Computed values

HSE run on monoclinic ZrO2 [P21/c], Ga on Zr's site, charge +1, spin 1, about C1 symmetry, nucleus: Zr with 7 O at 2.06 to 2.27 Å, 3.72 Å from the atom with the most spin (remark: a lower, rearranged state exists; the isotropic part is numerically unsure by about 3 MHz; the isotropic part lacks core polarization) finished: zirconium-91 principal hyperfine coupling (smallest in magnitude) = 6.29 MHz, A(⁹¹Zr) principal value (middle in magnitude) = 7.02 MHz, A(⁹¹Zr) principal value (largest in magnitude) = 7.39 MHz
HSE run on HfZrO₄ [Pc, No. 7], Ag at the Hf position, polar orthorhombic phase, Hf and Zr in alternate (001) planes, charge +1, spin 1, about C1 symmetry, nucleus: Zr with 7 O at 2.02 to 2.26 Å, 4.37 Å from the atom with the most spin (remark: hardly checked against measurements for such a metal; a lower, rearranged state exists; the isotropic part is numerically unsure by about 3 MHz; the isotropic part lacks core polarization) finished: zirconium-91 principal hyperfine coupling (smallest in magnitude) = 5.93 MHz, A(⁹¹Zr) principal value (middle in magnitude) = 6.83 MHz, A(⁹¹Zr) principal value (largest in magnitude) = 7.25 MHz